Computed values

compound & symmetry & system & theory & remark & result \\
\hline
Ba3ZrRu2O9 & P6_3/mmc, #194 & P substitutional on O (P_O) (next to 2 Ru), site fraction 1/18 & r2SCAN+D3(BJ)-ATM & - & density of states within about 0.4 eV of the Fermi level 0.401 states/eV per atom \\
LuH2Br & - & neutral H vacancy (10-fold site) in a sheet, 32-atom cell, from the pure elements & r2SCAN+rVV10 & - & formation energy 1.21 eV \\
CsHSe & P-1, #2 & - & DFT (PBEsol) & - & lattice constant a 4.884 Å; lattice constant b 5.533 Å; lattice constant c 7.386 Å \\
Ti6N2O & P-31m & neutral N vacancy, 27-atom cell & HSE06 hybrid DFT & - & density of states within about 0.4 eV of the Fermi level 0.412 states/eV per atom \\
ZrRhAs & P-62m, #189 & - & r2SCAN meta-GGA & - & volume 16.6 Å³ per atom \\
Gd3YCu2O8 & Amm2, #38 & - & r2SCAN meta-GGA & - & formation energy -2.90 eV per atom \\
Ti3Rh2Pt2 (001) surface & C2/m, #12 & thickness t = 18.8 Å & r2SCAN meta-GGA & - & work function 4.41 eV \\
SrS3 (100) surface & Aea2, #41 & thickness t = 16.9 Å & HISS & - & calculated band gap 2.66 eV \\
La4Bi2AsN2 (010) surface & C2/m, #12 & thickness t = 4.2 Å & HSE06 hybrid DFT & doubtful: it includes the strain energy of another functional's geometry & surface energy 0.67 J/m² \\
In2Sn (001) surface & C2/m, #12 & thickness t = 13.0 Å & SevenNet-0 (machine-learned potential) & - & surface energy 0.24 J/m² \\
Hf6Si2P & P-62m & (10-10) surface, 12.4 Å film & HSE06 hybrid DFT & doubtful: it includes the strain energy of another functional's geometry & surface energy 2.34 J/m² \\
Cs4TlCl5 & I4, #79 & - & r2SCAN meta-GGA & doubtful & electron effective mass 0.90 electron masses \\
CoPt2Ni9 & P-3m1, #164 & - & r2SCAN meta-GGA & - & formation energy -0.06 eV per atom \\
InFeB2O6 & R-3, #148 & - & DFT-LDA & not the ground state & calculated widest gap near the Fermi level 0.411 eV; calculated gap between filled and empty levels 0.411 eV \\
Ir3Pt & R-3m & (11-20) surface, 4.1 Å film & HSE06 hybrid DFT & doubtful: it includes the strain energy of another functional's geometry & surface energy 2.86 J/m² \\
TaPO5 & P4/nmm & neutral Ta vacancy, 28-atom cell & r2SCAN-L & doubtful: differences from other cells or methods may come from unequal k-meshes, smearings or other settings & largest spin moment on one atom 1.513 μB \\
SrCo2Zn3 & P6/mmm, #191 & neutral Co-site vacancy (V_Co), supercell size: 36 atoms, reference: pure elements & r2SCAN+rVV10 & - & formation energy -0.37 eV \\
ZrSi2 & P2_1/m, #11 & - & WC & - & density of states within about 0.4 eV of the Fermi level 0.295 states/eV per atom \\
YPt4GaAl2 & R-3m, #166 & neutral Ga-site vacancy (V_Ga), supercell size: 32 atoms, reference: pure elements & r2SCAN meta-GGA & - & formation energy 1.17 eV \\
K3CuC4N4 & R3c, #161 & - & HSE06 hybrid DFT & - & calculated widest gap near the Fermi level 5.600 eV; calculated gap between filled and empty levels 5.600 eV \\
ordered W0.5Mo0.5Te2 & - & Ta substitutional on W (Ta_W) in a sheet, site fraction 1/6 & DFT (PBEsol) & - & work function 4.94 eV \\
CaCo2Sn2 (101) surface & I4/mmm, #139 & thickness t = 11.7 Å & r2SCAN meta-GGA & - & density of states within about 0.2 eV of the Fermi level 0.789 states/eV per atom \\
BaAu11Zn & P-1, #2 & neutral N interstitial defect (N_i), supercell size: 26 atoms, reference: pure elements & HSE06 hybrid DFT & doubtful: it includes the strain energy of another functional's geometry & formation energy 3.06 eV \\
TaNb3C2N2 & P-6m2 & neutral Nb vacancy (next to 6 N), 32-atom cell & HSEsol+SOC & - & density of states within about 0.4 eV of the Fermi level 0.299 states/eV per atom \\
Pt3Cu2Al10 & I4/mmm, #139 & neutral Al on the Pt site (Al_Pt) (site 1 of 2), supercell size: 30 atoms & DFT (PBEsol) & - & density of states within about 0.4 eV of the Fermi level 0.333 states/eV per atom \\
Sr3InRhO6 & R-3c, #167 & Sn substitutional on Rh (Sn_Rh), site fraction 1/4 & WC & doubtful: it includes the strain energy of another functional's geometry & substitution energy -0.38 eV \\
InAl2As3 & Pmn21 & (100) surface, 8.2 Å film & rev-vdW-DF2 & - & ionization energy 5.23 eV \\
Ga2AlP2Sb & Cm & (010) surface, 8.0 Å film & PBEsol+D3(BJ) & doubtful: it includes the strain energy of another functional's geometry & surface energy 1.00 J/m² \\
AgS2 & Fmmm, #69 & Hg substitutional on Ag (Hg_Ag), site fraction 1/10 & r2SCAN meta-GGA & doubtful: it includes the strain energy of another functional's geometry & substitution energy 0.63 eV \\
UNi2Sn & Fm-3m & neutral Sn vacancy, 32-atom cell & DFT (PBEsol) & doubtful & mean outward shift of the defect site's first shell of neighbours 0.110 Å; largest shift of a host atom 0.167 Å \\
Ag2TeI6 & R-3, #148 & - & HSE06+D3 & doubtful & hole mass (harmonic mean over directions) 0.765 m_e \\
Y4Ag & I4/m, #87 & neutral Ag-site vacancy (V_Ag), supercell size: 25 atoms & r2SCAN meta-GGA & - & mean outward shift of the defect site's first shell of neighbours -0.045 Å; largest shift of a host atom 0.046 Å \\